r2SCAN meta-GGA gives 3C-SiC:In (F-43m, 1.56% of Si sites, [In] = 7.6×10²⁰ cm⁻³) (periodic array of neutral dopants, at the undoped r2SCAN lattice, site symmetry -43m) (remark: not checked against measurements) an interatomic distance from In averaged over its first nearest neighbors (1NN) of 2.124 Å, a displacement Δr of In relative to the host lattice site of 0.00 Å, a magnetic moment per dopant atom of 0.88 μB and an average first-shell distance around the replaced atom in the undoped lattice of 1.887 Å.
TASK on r2SCAN geometries predicts that InGaZnO<sub>4</sub> (R3m) doped with thallium to 7.7×10²⁰ atoms/cm³ (6.25% of the indium sites) (crystal with Ga and Zn in separate layers, periodic array of neutral dopants, at the undoped r2SCAN lattice, no spin-orbit coupling) (remark: the same calculation in HSE06 missed its lab check) has a calculated Δ(E<sub>C</sub> − E<sub>V</sub>) on doping for the host-like band edges of -0.141 eV.
CCSD(T)//ωB97X-D3(BJ) predicts that the bimolecular gas-phase exchange Nb(CH3)3Cl2 + AlCl3 → Nb(CH3)2Cl3 + Al(CH3)Cl2 (remark: not checked against measurements) has an enthalpy of reaction at 298 K of -10.6 kJ mol⁻¹.
LAK on r2SCAN geometries gives an O atom (bonded to 3 In and 1 Ga at 1.84 to 2.35 Å) in In-Ga-Zn oxide (amorphous, 3:1:1 metal atomic ratio) (defect-free, quenched sample 2) (remark: such values missed their lab check; a learned potential made the glass; the sign means little, as η is near 1) a C_Q(¹⁷O) of 1.53 MHz.
r2SCAN-D4/SMD//B3LYP-D4 with 12 explicit outer waters gives the reduction half-reaction [Co(OH)<sub>2</sub>(H<sub>2</sub>O)<sub>4</sub>]⁺ + H⁺ + e⁻ ⇌ [Co(OH)(H<sub>2</sub>O)<sub>5</sub>]⁺ in aqueous solution (remark: the method's mean absolute error on like measurements is 0.30 V) a standard half-cell reduction potential versus SHE of 1.00 V.
DFT (PBEsol) predicts that a single Ru adatom on the W(110) surface (remark: the same calculation in r2SCAN+rVV10 missed its lab check on metal adatoms) has an adatom adsorption energy, E<sub>ads</sub> = E(slab+atom) − E(slab) − E(atom) of -7.640 eV.
optB88-vdW//rev-vdW-DF2 predicts that the reaction SiF* + H* → HF* + Si* on Si-terminated TaSi2(10-12) (remark: not checked against measurements) has a Δ<sub>r</sub>E for separately adsorbed species of 1.49 eV.
r2SCAN+rVV10//rev-vdW-DF2 predicts that the dissociation of adsorbed CH<sub>3</sub>OH into adsorbed CH<sub>3</sub>O and H on the Al/Ir-terminated IrAl(110) surface (remark: the same calculation in rev-vdW-DF2 missed its lab check) has an activation energy from the adsorbed reactant of 0.52 eV and a transition-state level on the energy profile, with the gas-phase reactant as zero of -0.34 eV.
RPBE//rev-vdW-DF2 gives SiCl<sub>2</sub>N(CH<sub>3</sub>)<sub>2</sub>* → N(CH<sub>3</sub>)<sub>2</sub>* + SiCl<sub>2</sub>* on Si-terminated CoSi<sub>2</sub>(111) an activation energy from the adsorbed reactant of 0.78 eV.
B2GP-PLYP-D3(BJ)//ωB97X-D3(BJ) gives the gas-phase dissociative ionization e⁻ + AlMe(OAc) → Al(OAc) + CH3⁺ + 2 e⁻ (remark: not checked against measurements) a thermochemical onset at 0 K of 11.62 eV.
r2SCAN on r2SCAN+rVV10 geometries predicts that intact adsorbed Si2Cl6 on bare Si(100), with buckled dimers (p(2×2)) (coverage 0.85 per nm²) (remark: at best metastable, as a reacted form is lower) has a ΔE<sub>vac</sub> relative to the adsorbate-free surface of 0.28 eV.
B3LYP-D4/C-PCM predicts that the first intermediate in the aqueous cleavage of the Si-O bond of Si(NH2)3-OSiH3 (a cluster model of silicon oxynitride) by HF (3 further explicit waters, etchant at 1 mol/L, associative path; at this point: adduct) has a Si–O distance to the leaving group of 1.677 Å.